LaAg3Al2 in Cmmm, no. 65; PBEsol; density of electronic states g(E) within roughly 0.2 eV on either side of the Fermi level 0.442 states/eV per atom; intraband plasma frequency ω_p (isotropic average) 5.042 eV; (ρλ)_avg over directions 13.36 10⁻¹⁶ Ω m²
Nb2In in I4/mmm; PBEsol; density of electronic states g(E) within roughly 0.2 eV on either side of the Fermi level 0.889 states/eV per atom; mean magnitude of the group velocity on the Fermi surface 3.297 10⁵ m/s
SrTiSb in I4/mmm, no. 139, (110) in-plane biaxial strain of +0.5%; OFR2; density of electronic states g(E) within roughly 0.2 eV on either side of the Fermi level 1.008 states/eV per atom; energy difference ΔE with respect to the unstrained lattice 0.237 meV atom⁻¹; average in-plane stress (σ_xx + σ_yy)/2 (tensile > 0) 0.534 GPa
Ti2SnN in R3m, no. 160; r²SCAN+D3(BJ) (remark: doubtful); c-axis resistivity scaling figure of merit (ρ_0λ) 30.14 10⁻¹⁶ Ω m²
BaMg3O4 in Pm-3m; HSE06; formation enthalpy -2.05 eV atom⁻¹
HgAg2SiS4 in I-42m, no. 121; vdW-DF-C09; electron effective mass 0.14 m₀
Nb2WB6 in R-3m, no. 166; PBEsol; theoretical E_gap 0.00 eV
Al4NP2Sb in P-4m2, no. 115, (110) in-plane biaxial strain of +1.6%; r2SCAN; energy difference ΔE with respect to the unstrained lattice 4.612 meV atom⁻¹; average in-plane stress (σ_xx + σ_yy)/2 (tensile > 0) 2.372 GPa
Ba2GaBiO6 in Fm-3m, no. 225; B1WC; mean atomic volume 13.5 Å3/atom
CuCNSe in R3m, no. 160; vdW-DF-cx; formation enthalpy 0.40 eV atom⁻¹
ordered MgS0.2Te0.8 in R3m, no. 160; r2SCAN; hole effective mass (harmonic mean over directions) 0.546 m₀
Cd5MgS4Te2 in Pmm2; TASK; hole effective mass (harmonic mean over directions) 0.554 m₀